Calculated properties

## HfO2(001) (monoclinic, hydroxylated, bridging OH at 7.6 nm⁻²), Cl atom (in AlCl2; bonded to Al, and to Hf of the surface; accepting an H bond from O) of the adsorbed product of the step O-H* + AlCl3 → O-AlCl2* + HCl, areal coverage of 0.95 per square nanometer
PBEsol ΔSCF on r2SCAN+rVV10 geometries results
remark: its lab check passed, but had no case like this; the product may have lower forms
core-level Cl 2p3/2 binding energy (from the vacuum level of the adsorbate-free surface, calibrated to one measured line): 203.80 eV